Simulation summary

When PdTe2 in #164 (-0.75% axial strain in the [0001] direction) is calculated with DFT (PBEsol), the electronic DOS in a window of about ±0.2 eV centered on the Fermi energy is 0.487 states/eV per atom, the ⟨v_F⟩ is 6.684 10⁵ m/s, the strain energy is 0.259 meV per atom and the uniaxial tensile stress (negative in compression) is -0.419 GPa.
We ran r2SCAN meta-GGA on TiMoCSi in #25 and found that its electronic DOS in a window of about ±0.2 eV centered on the Fermi energy is 0.484 states/eV per atom.
We ran DFT (PBEsol) on PdZn2 in #225 (in the PdAl2 lattice) and found that its electronic DOS in a window of about ±0.2 eV centered on the Fermi energy is 0.313 states/eV per atom and its ⟨v_F⟩ is 10.84 10⁵ m/s.
When Ta2Ru in #164 is calculated with WC, the electronic DOS in a window of about ±0.2 eV centered on the Fermi energy is 0.418 states/eV per atom.